Simulation summary

compound, symmetry, functional, remark, ΔE_mix vs. Pm-3m BaNbO3 and Pm-3m BaTaO3 [meV atom⁻¹]
NbTaBa2O6, Fm-3m, HSE06, doubtful: it includes the strain energy of another functional's geometry, -6.506